Computed values

| Formula | System | Method | Remark | Result |
|---|---|---|---|---|
| polar orthorhombic (Pca21) Hf0.5Zr0.5O2 with Y on 6.25% of the cation sites, compensating vacancies on 1.56% of the O sites and uncompensated vacancies on 3.12% of the O sites | stress-free, one quasi-random Hf15Zr15Y2O61 cell, single domain, axis 1 the long one and 3 along the polarization as counted from fluorite | r2SCAN+rVV10 | not checked against measurements | elastic constant C44 83 GPa; elastic constant C55 79 GPa; elastic constant C66 113 GPa |
| gas-phase reaction CH3C(CH2)CCH → CH2CCCH + CH3 | - | optB88-vdW//PBE0-D3(BJ) | - | ΔHr(T = 298 K) 347.2 kJ mol⁻¹ |